DFT results

Q: What does PET-OMat-S (machine-learned potential) give for orthorhombic AuInNi4Zn2 (Cmmm) (remark: doubtful: the cell and its end members may not have kept one structure)?
A: The mixing energy relative to Ni2AuZn and Ni2InZn in the I4/mmm structure is -7.448 meV per atom.